cubic La3GaN in Pm-3m / DFT-r2SCAN / γ (most stable face and termination): 0.71 J/m² / work function ϕ of the energetically favoured termination of the easiest-to-form crystal face: 2.56 eV
tetragonal KHf2Sb2O in P4/mbm / DFT-r2SCAN / γ (most stable face and termination): 0.16 J/m² / work function ϕ of the energetically favoured termination of the easiest-to-form crystal face: 1.38 eV
orthorhombic CsZr14Ga4Si8Sb2 in Immm / DFT-r2SCAN / γ (most stable face and termination): 0.26 J/m² / work function ϕ of the energetically favoured termination of the easiest-to-form crystal face: 1.80 eV
tetragonal BaCoGeO in P4/nmm / r2SCAN+rVV10 / γ (most stable face and termination): 0.57 J/m² / work function ϕ of the energetically favoured termination of the easiest-to-form crystal face: 1.35 eV